Computed values

DFT-PBE run on M-type lutetium orthotantalate finished: min. Lu–1NN distance = 2.249 Å, longest Lu–X distance (X = first-shell neighbor) = 2.427 Å
DFT-PBEsol run on perovskite lutetium chromite, at 6 GPa (remark: not the ground state; doubtful) finished: min. Lu–1NN distance = 2.149 Å
DFT-PBE run on LuTiO3Cl [No. 12] finished: min. Lu–1NN distance = 2.135 Å, longest Lu–X distance (X = first-shell neighbor) = 2.410 Å